Calculated properties

wurtzite Al0.75Sc0.25N containing 16.7 at.% lanthanum relative to total cations, (0001) film at -1% biaxial strain, one quasi-random Al28Sc12La8N48 cell
functional: DFT-LDA
remark: the same calculation in r2SCAN+rVV10 missed its lab check
high-frequency relative permittivity ε_∞ perpendicular to c: 6.25
extraordinary component of the high-frequency dielectric tensor, E ∥ c: 6.37

amorphous Al2O3 with 7.2 OH per nm², inhibitor layer of 1-octanethiol (bound by OctSH + OH* → C8H17S* + H2O), 1.11 nm² cell
functional: rev-vdW-DF2//r2SCAN+rVV10
remark: r2SCAN+rVV10 missed its lab check on layers' densities and losses; one patch of a glass that a learned potential made; the slab has a lower form
reaction energy per added molecule from 0 to 0.9 per nm²: -0.27 eV
reaction energy per added molecule from 0.9 to 1.8 per nm²: -0.13 eV
reaction energy per added molecule from 1.8 to 2.7 per nm²: -0.16 eV
reaction energy per added molecule from 2.7 to 3.6 per nm²: -0.21 eV

low quartz (silica), P-B pair (P_Si–B_Si), charge +1, spin 1/2, about C1 symmetry, nucleus: O with 1 B at 1.39 Å and 1 Si at 1.61 Å, 2.45 Å from the atom with the most spin
functional: DD-PBE0 on HSE06 geometries
isotropic hyperfine interaction with the oxygen-17 nucleus: 1.16 MHz
anisotropic part b of the ¹⁷O hyperfine interaction (A∥ = a_iso + 2b): -3.17 MHz
¹⁷O C_Q: -6.63 MHz
N↑ − N↓ in the atom's Voronoi cell: 0.014 electrons

bare (111)-oriented copper surface, F atom (bonded to Ge, and to Cu of the surface; F-Ge 1.82 Å, F-surface Cu 2.11 Å) of intact adsorbed GeF4, coverage 1.14 per nm²
functional: r2SCAN ΔSCF on r2SCAN+rVV10 geometries
remark: not checked against measurements; at best metastable, as a reacted form is lower
F 1s binding energy shift relative to F bonded to Ge in gas-phase GeF4 (work function of the adsorbate-free surface added): -5.13 eV
initial-state F 1s chemical shift referenced to Ge-bonded F in the free GeF4 molecule, after adding the surface's pre-adsorption work function: -1.76 eV
final-state contribution to the F 1s core-level shift relative to F bonded to Ge in gas-phase GeF4, with the work function of the adsorbate-free surface added: -3.37 eV

a free-standing (110) film of 8 cation layers cut from monoclinic (P21/c) ZrO2, with 4 H2O taken up on each face per 39 Å² cell
functional: r2SCAN+rVV10
remark: not checked against measurements; some molecules are loosely bound and turn easily; sensitive to the arrangement of H
absolute vacuum-level difference between the two surfaces: 0.00 eV
Δ(E_vac − E_VBM) relative to the bare film (bulk VBM, mean of the two faces): 0.72 eV

3C-silicon carbide (#216), vacancy-N pair (Va_Si–N_C), 3C polytype, charge 0, spin 3/2, about C3v symmetry, nucleus: C with 4 Si at 1.88 to 1.90 Å, 2.91 Å from the atom with the most spin, mean of 6 alike
functional: HSE06 hybrid DFT
remark: a state with opposed spins is lower; not HSE06's ground state
¹³C hyperfine tensor eigenvalue with the smallest absolute value: 4.57 MHz
principal ¹³C hyperfine coupling constant of intermediate magnitude: 4.62 MHz
largest-magnitude principal component of the carbon-13 HFC tensor: 9.13 MHz
core polarisation term of the ¹³C isotropic HFCC: -1.44 MHz

Fe (Im-3m), interstitial H at the 1/2⟨111⟩ screw dislocation, Burgers vector 1/2⟨111⟩, line along ⟨111⟩, one defect per 7.4 Å of line
functional: RPBE
remark: the same calculation in r2SCAN missed its lab check; functionals differ widely in iron
dislocation binding energy E_b (E_b > 0 means attraction): 0.18 eV

H-terminated Si0.5Ge0.5(100)-(2×1) (one H per dimer atom), band of the Si-Si stretch of Si bonded to three C and Si (mixed with the motion of the slab's own bonds; one mode per cell) at the reacting site after the step Si-H* + SiMe3(NMe2) → Si-SiMe3* + HNMe2, 1.2 nm² cell
functional: rev-vdW-DF2
remark: not checked against measurements; one random arrangement of the alloy; the product may have lower forms
I_IR per cell (E ⊥ surface): 0.1 km/mol

bare Ru(10-10), reaction aniline → C6H6N* + H* (by C-H scission), 0.92 nm² cell
functional: optB88-vdW//r2SCAN+rVV10
remark: not checked against measurements; its electronic state is in doubt; r2SCAN+rVV10's magnetism here may be an artefact
reaction energy to the adsorbed products, relative to the separated reactants: -2.94 eV

polar orthorhombic (Pca21) HfO2 with Al on 6.25% of the cation sites, Si on 3.12% of the cation sites and compensating vacancies on 1.56% of the O sites, stress-free, one quasi-random Hf29Al2SiO63 cell, uniform polarization reversal through the tetragonal structure
functional: DFT-LDA
remark: the same calculation in r2SCAN+rVV10 missed its lab check; the tetragonal structure is distorted; real films switch at far lower fields
E_c (intrinsic, max. path slope, forward): 15.0 MV/cm
backward intrinsic coercive field (maximum-slope estimate from the switching path): 8.1 MV/cm

gaseous BHI2, name: diiodoborane
functional: CCSD(T)//ωB97X-D3(BJ)
vertical ionisation energy (VIE): 9.54 eV

polar Pca2₁ phase of ZrO2 with 6.25 cat.% Gd and compensating vacancies on 1.56% of O sites, clamped to the polar phase's (111) plane at -2% biaxial strain, in its own lowest orientation, one quasi-random Zr30Gd2O63 cell
functional: r2SCAN meta-GGA
remark: not checked against measurements; the best-oriented polar phase is strongly distorted
minimum pseudocubic lattice parameter: 5.098 Å
intermediate pseudocubic lattice constant: 5.146 Å
largest pseudocubic lattice parameter: 5.209 Å

gaseous tetraisopropoxozirconium (Zr(OiPr)4), C atom (bonded to H, O and 2 C; one of 4 alike), isolated molecule
functional: r2SCAN ΔSCF on r2SCAN+rVV10 geometries
remark: its lab check passed, but lacked some of these elements
C 1s binding energy (referenced to the vacuum level, calibrated to one measured line): 291.72 eV
C 1s binding energy shift relative to C bonded to 4 H in gas-phase CH4: 0.88 eV
initial-state term of ΔE_B(C 1s) relative to C attached to 4 H in CH4 gas: 1.94 eV
final-state relaxation contribution to the C 1s chemical shift from carbon bonded to 4 hydrogen atoms in the free CH4 molecule: -1.06 eV

dangling bond on a Si atom with two Si-Ge bonds and one Si-O bond near the interface of a HfO2/SiO2 gate stack on Si0.75Ge0.25(001) pseudomorphically strained to Si, 0.4 Å into the Si0.75Ge0.25 from interface 4, the lower (001) face of Si0.75Ge0.25 against SiO2, total charge 0, reaction: Si-H + H2O → Si-OH + H2
functional: r2SCAN+rVV10
remark: one path at one site in one model; not checked against measurements
initial-state energy relative to the isolated neutral passivated site and gas-phase H2O: -1.58 eV
relative energy of the transition structure (zero: neutral passivated defect alone + gaseous H2O): 0.86 eV

gaseous W(CO)4(NH3)⁻, anion of: amminetetracarbonyltungsten
functional: ωB97M-V//ωB97X-D3(BJ)
ground state multiplicity M: 2

aluminum nitride, vacancy-O pair (Va_N–O_N), charge +1, spin 1/2, about Cs symmetry, nucleus: Al with 3 N at 1.87 to 1.90 Å, 3.1 Å from the atom with the most spin, mean of 2 alike
functional: HSE06 hybrid DFT
remark: the isotropic part lacks core polarization
isotropic component of the aluminum-27 hyperfine interaction: 147 MHz
axial part b of the aluminum-27 hyperfine interaction (A∥ = A_iso + 2b): 12.7 MHz